Calculated properties

formula & symmetry & case & method & remark & γ$_{surf}$ [J/m^2] & experimental value \\
\hline
Rh2O3(II)-type indium(III) oxide & - & (010) face, thickness t = 11.2 Å & DFT (PBE) & - & 1.24 & - \\
TiSiGe & F222 & (110) face, thickness t = 8.5 Å & PET-OMat-S (machine-learned potential) & - & 1.81 & - \\
rock-salt hafnium carbide & - & (001) face, thickness t = 9.3 Å & DFT (PBE) & - & 1.75 & HfC (phase not stated): mean surface energy = 2.13 J/m² (1723 K, multiphase equilibrium) \\
KFe$_{2}$S$_{3}$ (potassium iron sulfide) & Cmcm & (110) face, thickness t = 6.7 Å & r2SCAN meta-GGA & doubtful & 0.18 & - \\
FeCoNi2 & Pmmm & (110) surface, 6.0 Å film & DFT (PBEsol) & - & 2.42 & - \\
magnesium metasilicate & C2/m & (100) face, thickness t = 5.2 Å & rigid-ion Morse (force field) & - & 1.17 & - \\
PdSeS & P21/c & (001) surface, 11.1 Å film & DFT (PBE) & doubtful: it includes the strain energy of another functional's geometry & 0.57 & - \\
WSiC$_{2}$ & P3m1 & (11$\bar{2}$0) face, thickness t = 7.7 Å & r2SCAN meta-GGA & doubtful: it includes the strain energy of another functional's geometry & 2.15 & - \\
NaCoF$_{4}$ (sodium cobalt fluoride) & Cmmm & (010) face, thickness t = 10.7 Å & PET-OMat-S (machine-learned potential) & - & 0.17 & - \\
WN2 & P63/mmc & (11-20) surface, 4.4 Å film & DFT (PBE) & doubtful: it includes the strain energy of another functional's geometry & 3.38 & - \\
intermetallic CoAl$_{2}$ & P$\bar{3}$m1 & (11$\bar{2}$0) face, thickness t = 6.9 Å & MEAM (force field) & - & 1.53 & - \\
InGa$_{2}$As$_{2}$Sb & P3m1 & (11$\bar{2}$0) face, thickness t = 8.5 Å & PET-MAD-S 1.6+D3(BJ) (machine-learned potential) & - & 0.58 & - \\
Ti$_{2}$Sb (titanium antimonide) & I4/mmm & (001) face, thickness t = 14.8 Å & DFT (PBE) & - & 0.91 & - \\
molybdenum phosphide & P6$_{3}$/mmc & (10$\bar{1}$0) face, thickness t = 5.5 Å & SevenNet-0 (machine-learned potential) & - & 1.09 & - \\
TaNbO$_{5}$ (tantalum niobium oxide) & P2$_{1}$/m & (010) face, thickness t = 7.7 Å & DFT-LDA & doubtful: it includes the strain energy of another functional's geometry & 0.95 & - \\
B19 WIr & Pmma & (001) surface, 9.7 Å film & optB86b-vdW & doubtful: it includes the strain energy of another functional's geometry & 2.94 & - \\